Calculated properties

Crystal; Space group; System; Theory; Remark; Result
InGaZnO4 (amorphous); -; "O atom (bonded to 3 Ga; 2.76 Å from the defect) at an O vacancy with one H 2.3 Å away (charge -1; as H on metal; the missing O was bonded to 1 In and 2 Ga; the metals nearest to the vacant site are Ga at 1.5 Å, Zn at 1.6 Å, Zn at 2.3 Å, Ga at 2.5 Å and Ga at 3.0 Å)"; DFT (r2SCAN); "such values missed their lab check; a learned potential made the glass; metals trap two of the electrons, and in HSE06 such forms are almost never as stable as charge +1"; "C_Q(¹⁷O) 4.99 MHz; η (EFG) 0.28"
NH2 adsorbed on the Ir(111) surface precovered with 9.7 × 10^14 O atoms/cm²; -; slab area 1.03 × 10⁻¹⁴ cm² per cell; rev-vdW-DF2; "this method missed its lab check on clean surfaces; the layer rearranges into a higher form than its reference, and a lower one may exist; the search may have missed a lower arrangement of the layer"; "formation energy w.r.t. NH3(g) + H2(g) 0.34 eV; ΔE_ads relative to the clean surface (positive = weaker adsorption) 0.84 eV"
stepped Ru(10-15) with one Ru atom at a depth of 0.8 Å replaced by Zr; -; -; BEEF-vdW on rescaled rev-vdW-DF2 geometries; the same calculation in rev-vdW-DF2 missed its lab check on pure metals; "reaction energy ΔE for host + Zr(s) → Zr-substituted host + Ru(s) -1.66 eV; energy change on moving the impurity to this site from an equivalent site 3.9 Å below the surface -0.98 eV"
diamond (space group Fd-3m) doped with 3.12 at.% substitutional silicon on carbon sites (5.5×10²¹ atoms/cm³); -; neutral dopants in a periodic supercell, undoped r2SCAN lattice parameters, without SOC; HSE06 on r2SCAN geometries; not checked against measurements; "host-band free-carrier density normalised to the dopant density 0.00; calculated host bandgap before doping 5.296 eV; calculated occupied–unoccupied gap of the doped cell on the sampled k-grid 4.972 eV"
Re_In in free-standing monolayer InSe; -; -; hybrid DFT (HSE06); "a hybrid suits the metal reservoir poorly; not checked against measurements"; formation energy, neutral charge state, elemental references hcp Re and solid In 3.92 eV
intermediate in the gas-phase ligand-exchange reaction NiCl2 + Ga(CH3)3 → Ni(CH3)Cl + Ga(CH3)2Cl; -; S = 1, with both the original and the newly formed bonds; ωB97X-D3(BJ); -; "d(Ni–Cl) for the bond broken by the reaction 2.23 Å; Ni-Cl Mayer bond order (bond broken by the reaction) 0.70; d(Ga–C) for the bond broken by the reaction 2.24 Å; Ga-C Mayer bond order (bond broken by the reaction) 0.43; r(Ni–C) for the bond made in the reaction 2.07 Å; Mayer bond order of the new Ni–C bond made by the reaction 0.70"
amorphous In-Zn oxide (In:Zn = 2:1); -; "Zn atom (neighbours O at 1.93, 1.99, 1.99 and 2.06 Å; nearest metal Zn at 2.92 Å; 2.44 Å from the defect) at interstitial H (charge +1; as a hydroxyl; nearest metals Zn at 2.4 Å, Zn at 2.6 Å, In at 2.7 Å, In at 2.9 Å and In at 2.9 Å)"; r2SCAN ΔSCF; "not checked against measurements; a learned potential made the glass; without the cell's charged background, about 0.2 eV higher per unit of positive charge"; Zn 2p core-level binding energy shift relative to the Zn average in the defect-free film 0.73 eV
amorphous indium-zinc oxide (5:1 In:Zn); -; "In atom (bonded to 6 O; 3.72 Å from the defect) at an O vacancy (charge 0; the missing O was bonded to 2 In and 1 Zn; nearest metals Zn at 1.7 Å, In at 2.1 Å, In at 2.5 Å, Zn at 2.7 Å and In at 3.0 Å)"; LAK on r2SCAN geometries; "such values missed their lab check, which had only other elements; a learned potential made the glass; it may ionize in a larger cell"; indium-115 quadrupolar coupling C_Q 225 MHz
adsorbed SiCl2N(CH3)2 on Sc–Si-terminated ScSi(010) (lattice constants ordered c < a < b); -; -; rev-vdW-DF2; "this method missed its lab check; some starts fell apart, so it may be short-lived"; formation energy referenced to gas-phase CH4, NH3, SiH4, HCl and H2 -2.53 eV
OZn; -; vacancy-sulfur pair (VZn–SO), charge 0, Cs symmetry, further mode above the host's phonon bands: the 2nd highest of 3, largest on an O with 3 Zn as neighbours; DFT (r2SCAN); -; harmonic vibrational frequency 633 cm^-1
amorphous HfO2 on an amorphous InGaZn4O7 substrate; -; model's 37 O atoms bonded to three Hf in the amorphous HfO2 in a stack; PBEsol on HSE06 geometries; "atoms' shifts narrowly missed their lab check; one small model of the interface"; "mean initial-state ΔBE(O 1s) relative to the a-HfO2 interior average -0.05 eV; minimum initial-state ΔBE(O 1s) vs. mean line in the a-HfO2 interior -0.42 eV; maximum O 1s binding-energy shift in the initial-state approximation, referenced to the mean in the amorphous HfO2 interior 0.39 eV"
bare (100) face of TiN; -; "Br atom (bonded to Si, and to Ti of the surface; one of 4 alike) of intact adsorbed SiBr4, adsorption density 0.86 nm⁻²"; RPBE ΔSCF on r2SCAN+rVV10 geometries; "not checked against measurements; partly dissociated, with a bond stretched by over 18%; at best metastable, as a reacted form is lower"; ΔBE(Br 3d5/2) vs. Br bonded to Si in SiBr4(g) (adsorbate-free surface work function Φ added) -5.09 eV
chd adsorbed on Mo(110) precovered with 2.3 acac per nm²; -; 1.75 nm² cell, acac: acetylacetonate, chd: 1,3-cyclohexadiene; r2SCAN+rVV10//rev-vdW-DF2; "the same calculation in rev-vdW-DF2 missed its lab check on clean surfaces; the layer has a lower arrangement that the search missed; the clean surface's cell may differ in width"; ΔE_ads relative to the clean surface (positive = weaker adsorption) 1.09 eV
single Sr atom on free-standing graphene with a six-atom vacancy (one ring removed) whose 6 edge atoms are each terminated by one F; -; -; r2SCAN+rVV10; "this method missed its lab check; a lower state that displaces an atom of the sheet isn't counted"; "binding strength at the deepest site, measured from the isolated atom (positive if bound) 1.77 eV; E_f at the lowest-energy site (μ_Sr = bulk Sr) 0.21 eV; energy at the most stable site relative to an adatom on the pristine sheet -0.52 eV"
Ag; Fm-3m, #225; Cd replacing Ag at the coherent twin interface with (111) twin plane; PBEsol on rescaled r2SCAN geometries (VASP); not checked against measurements; E_seg at the site nearest the fault plane, negative for binding -0.016 eV
Cl on Se's site beside Cl on Se's site across the layer in free-standing monolayer 2H-WSe2; -; -; rev-vdW-DF2; not checked against measurements; binding energy (energy cost of separating the pair) for neutral pair from neutral constituents 0.76 eV
bare (0001)-oriented β-Si3N4 surface; -; "N atom (in C6H18N3Ti; bonded to 2 C and Ti, and to Si of the surface; one of 2 alike) of reacted Ti(NMe2)4 (split into C6H18N3Ti (on N and Si) and C2H6N (on Si)), adsorption density 0.67 nm⁻²"; r2SCAN on r2SCAN+rVV10 geometries; "the surface is metastable, as it has a lower form; other products may be lower"; "net Bader charge of the nitrogen atom in the ground state -1.48 e; Bader charge on N in the core-hole state, including the charge of the hole -1.31 e; ΔN_Bader of the adsorbate (core-hole state minus ground state, overestimates charge transfer) 0.24; spread of the N 1s initial-state shifts across like atoms (highest minus lowest) 0.13 eV"
pristine Rh(111); -; ordered monolayer of the carboxylic acid C7H6O2 (R-COOH → RCOO* + ½ H2, R = phenyl), molecular coverage 3.22 nm⁻², 1 per periodic cell; r2SCAN+rVV10 on rev-vdW-DF2 geometries; not checked against measurements; "reaction energy per molecule relative to the uncoated surface and gas-phase molecules (negative = favorable) -1.30 eV; substrate workfunction (WF) before SAM deposition 5.25 eV"
Co segregant at the O-terminated Cu(111)/α-Al2O3(0001) coincidence interface; -; areal solute density 1/0.72 nm⁻², commensurate 13:4 surface cells, θ = 13.9°, ε(Al2O3) = -4.2%, -4.2%; DFT (PBEsol); "not checked against measurements; an idealized interface, with no sites tried inside the Al2O3"; minimum segregation energy over all sites, relative to a substitutional site in bulk Cu (negative if bound) -1.06 eV
amorphous In-Ga-Zn oxide (In:Ga:Zn = 1:1:2); -; "O atom (neighbours Ga at 1.85 Å (which has 4 O), Zn at 1.90 Å (4 O), Ga at 1.94 Å (3 O); 3.09 Å from the defect) at an O vacancy holding one H (charge -1; as H on metal; the missing O was bonded to 1 Ga and 2 Zn; nearest metals Zn at 1.6 Å, Ga at 1.7 Å, Zn at 2.1 Å, Zn at 3.2 Å and Ga at 3.3 Å)"; HSE06 ΔSCF on r2SCAN geometries; "not checked against measurements; a learned potential made the glass; it may ionize in a larger cell; metals trap two of the electrons, and in HSE06 such forms are almost never as stable as charge +1; without the cell's charged background, about 0.2 eV higher per unit of positive charge"; O 1s core-level binding energy shift relative to the O average in the defect-free film -0.25 eV
O interstitial in amorphous In-Ga-Zn-O (In:Ga:Zn = 4:2:3); -; at a site where it rests at charge 0 as a peroxide ion, with O bonded to In at 2.14 Å, In at 2.25 Å, In at 2.34 Å, and O bonded to In at 2.15 Å, Fermi level at the conduction band minimum, against ½O2; HSE06 (relaxed in HSE06); "a learned potential made the glass; not checked against measurements, and a related check on crystals missed; one site in one model"; "energy required to form the defect in charge state 0 0.94 eV; energy required to form the defect in charge state -1 0.68 eV"
the aqueous cleavage of the In-O bond of In(OH)2(H2O)-OSn(OH)3 (a cluster model of an oxide of In, Ga, Zn or Sn, such as IGZO or ITO) by HCl; -; 3 further explicit waters, etchant at 1 mol/L, its parts already together, a path on which the metal first binds the new group; ωB97M-V/C-PCM//B3LYP-D4; "this method missed its lab check; includes the metal's uptake of water; the metal may hold too few waters; forms with a further bridge, which can be much lower, were left out"; "Gibbs free energy change at 25 °C from the separated reactants to transition state 1 (In-Cl bond-forming step) -128.1 kJ mol⁻¹; ΔG of TS2 vs. separated reactants (In–O cleavage, 25 °C) -132.7 kJ mol⁻¹; ΔGPC relative to isolated reactants (T = 25 °C) -149.0 kJ mol⁻¹"
ligand-exchange pathway from SnH(CH3)3 + AlH3 to SnH2(CH3)2 + AlH2(CH3) in the gas phase; -; -; ωB97X-D3(BJ); -; "entropy change of the reaction at 298 K and 1 bar 23.5 J/(mol K); ΔZPVE from reactants to products 0.7 kJ mol⁻¹"
short-circuited W(110)/Pca2_1-ZrO2(001)/W(110) heterostructure; -; 8 cation planes thick, bcc W strained to fit the film, abrupt single-domain model, polarization counted from cubic fluorite, with 1/2 H added for each outermost cation at its top interface, polarized away from the top interface; LDA on r2SCAN+rVV10 geometries; "not checked against measurements; includes any change in the interface's reconstruction"; change in total energy upon H addition to the stoichiometric interface, vs. H2 at 0 K, uncorrected -0.69 eV per H added